Calculations on Cs2RbTl2Br7 [#139] with r2SCAN+rVV10 yield an average Bader volume of Cs of 41.4 Å^3, an average Bader volume of Rb of 33.9 Å^3, an average Bader volume of Tl of 22.5 Å^3 and an average Bader volume of Br of 42.0 Å^3.